DFT results

- rhombohedral Sr<sub>2</sub>PtAlO<sub>6</sub> (R-3m): r2SCAN total magnetic moment per atom 0.10 μ_B/atom
- Ta3V2Ge3 (P63/mcm): r2SCAN total magnetic moment per atom 0.00 μ_B/atom
- rhombohedral Ni<sub>2</sub>ZrSnO<sub>6</sub> (R3): r2SCAN+U total magnetic moment per atom 0.00 μ_B/atom
- GeVO4 (I-4): r2SCAN+U total magnetic moment per atom 0.17 μ_B/atom
- orthorhombic MoFeB (Pnma): r2SCAN total magnetic moment per atom 0.00 μ_B/atom
- tetragonal La<sub>4</sub>GeSb<sub>2</sub> (I-42d): r2SCAN+rVV10 total magnetic moment per atom 0.20 μ_B/atom
- monoclinic VTe<sub>2</sub> (C2/m): r2SCAN+rVV10 total magnetic moment per atom 0.47 μ_B/atom
- orthorhombic U<sub>2</sub>Ta<sub>3</sub>Ge<sub>4</sub> (Pnma): r2SCAN total magnetic moment per atom 0.00 μ_B/atom
- rhombohedral Sr<sub>7</sub>Ru<sub>6</sub>O<sub>21</sub> (R3): r2SCAN total magnetic moment per atom 0.12 μ_B/atom
- orthorhombic Cu(PF<sub>6</sub>)F (Imma): r2SCAN total magnetic moment per atom 0.00 μ_B/atom
- monoclinic RhF<sub>4</sub> (P2<sub>1</sub>/c): r2SCAN+rVV10 total magnetic moment per atom 0.00 μ_B/atom
- HfNbFeSi2 (C2/m): r2SCAN total magnetic moment per atom 0.00 μ_B/atom
- tetragonal Y<sub>5</sub>In<sub>2</sub>Sn (I4/mcm): r2SCAN total magnetic moment per atom 0.13 μ_B/atom
- cubic Sc<sub>12</sub>Fe<sub>6</sub>Sn (Im-3): r2SCAN total magnetic moment per atom 0.41 μ_B/atom
- TaFe (Pm-3m): r2SCAN total magnetic moment per atom 0.49 μ_B/atom
- BiMgNi2O6 (R3): r2SCAN+U total magnetic moment per atom 0.30 μ_B/atom
- Li4IrO5 (I4/m): r2SCAN total magnetic moment per atom 0.00 μ_B/atom
- cubic NbMn<sub>4</sub>Fe (F-43m): r2SCAN total magnetic moment per atom 0.00 μ_B/atom
- monoclinic La<sub>2</sub>NiAlO<sub>6</sub> (C2/m): r2SCAN+U total magnetic moment per atom 0.10 μ_B/atom
- Gd2Si2O7 (P-1): r2SCAN total magnetic moment per atom 0.00 μ_B/atom
- orthorhombic PaI<sub>5</sub>Br (Imm2): r2SCAN+rVV10 total magnetic moment per atom 0.02 μ_B/atom
- trigonal Ba<sub>3</sub>YSn<sub>2</sub>O<sub>9</sub> (P-3m1): r2SCAN total magnetic moment per atom 0.07 μ_B/atom
- cubic NbWCr<sub>4</sub> (F-43m): r2SCAN total magnetic moment per atom 0.15 μ_B/atom
- orthorhombic CuNiAsS<sub>2</sub> (Cmc2<sub>1</sub>): r2SCAN total magnetic moment per atom 0.00 μ_B/atom
- tetragonal Fe<sub>2</sub>NiRh<sub>9</sub> (P4/mmm): r2SCAN total magnetic moment per atom 0.00 μ_B/atom
- monoclinic VCl<sub>2</sub>·2H<sub>2</sub>O (C2/m): r2SCAN+U+rVV10 total magnetic moment per atom 0.00 μ_B/atom
- Tl2UTe2Br2 (P-1): r2SCAN+rVV10 total magnetic moment per atom 0.00 μ_B/atom
- monoclinic Tl<sub>3</sub>Pu<sub>2</sub>HfSe<sub>6</sub> (C2/m): r2SCAN+rVV10 total magnetic moment per atom 0.92 μ_B/atom
- tetragonal Y<sub>3</sub>CrPt<sub>12</sub> (P4/mmm): r2SCAN total magnetic moment per atom 0.00 μ_B/atom
- tetragonal LiCrAl<sub>6</sub> (P4/mmm): r2SCAN total magnetic moment per atom 0.00 μ_B/atom
- Li3MnAl2O6 (P-1): r2SCAN+U total magnetic moment per atom 0.33 μ_B/atom
- orthorhombic V<sub>3</sub>Co<sub>2</sub>Rh<sub>3</sub> (Immm): r2SCAN total magnetic moment per atom 0.09 μ_B/atom